Simulation summary

Formula; Space group; Case; Functional; Remark; Result
CuK2O2; I4/mmm; (100) slab, 7.7 Å thin film; DFT-PBEsol; -; surface energy σ 0.42 J/m^2
PdTi5; P4/mmm; -; DFT-PBEsol; -; "DOS within ~0.2 eV of E_F 1.264 states/eV per atom; G_VRH 46.54 GPa; VRH Young's modulus 124.8 GPa; elastic stiffness coefficient c11 211.6 GPa; elastic stiffness coefficient c12 63.12 GPa; elastic stiffness coefficient c13 117.1 GPa"
Ti8N3O; C2/m; C substitutional on N (site 1 of 2), 1 out of 9; DFT-r2SCAN; -; "lattice parameter a 9.559 Å; length of lattice vector b 5.991 Å; c-axis lattice parameter 7.079 Å; average distance from the dopant site to its 6 nearest neighbors 2.107 Å; relative variation of the volume per atom 0.512 %"
FeMn2; C2/c; (001) slab, 7.8 Å thin film; DFT-PBEsol; -; DOS within ~0.2 eV of E_F 1.078 states/eV per atom
In2AuNi2; P3m1; Pt substitutional on Au (6-fold site), 1 out of 6; DFT-r2SCAN; -; substitution energy E_sub -0.17 eV
AgAu5Pd2; Pbam; Cd substitutional on Ag, 1 out of 4; r²SCAN+SOC; doubtful: it includes the strain energy of another functional's geometry; substitution energy E_sub -0.77 eV
Fe4ScSi2; P42/mnm; (001) slab, 9.3 Å thin film; HISS; -; "DOS within ~0.2 eV of E_F 0.269 states/eV per atom; DOS spin polarization near E_F 20.67 %; largest atomic spin magnetic moment 3.111 μ_B"
Zn3Cu2AuHf3; P31m; neutral Hf-on-Cu antisite, simulation box of 27 atoms; DFT-HSE06; -; DOS within ~0.4 eV of E_F 0.514 states/eV per atom
Cd4SSe2Te; I-42m; (100) slab, 9.2 Å thin film; DFT-r2SCAN; doubtful: the cell's symmetry or starting geometry may have kept it from a lower structure; VBM depth below vacuum 4.79 eV
Ga2In2N3As; R3m; (11-20) slab, 5.3 Å thin film; r²SCAN+D3(BJ)-ATM; -; calculated E_g^dir 0.682 eV
GaPtSi; P4/nmm; (100) slab, 10.3 Å thin film; DFT (LDA); doubtful; DOS within ~0.2 eV of E_F 0.409 states/eV per atom
In3ZrHf2; -; (010) surface slab, thickness ≈ 13 Å, indexed as {110} in the underlying tetragonal cell; DFT-r2SCAN; -; DOS within ~0.2 eV of E_F 0.620 states/eV per atom